Calculated properties

According to PET-OMat-S (machine-learned potential), Pt5Ni4 (I4/mmm) has a bulk modulus of 216 GPa.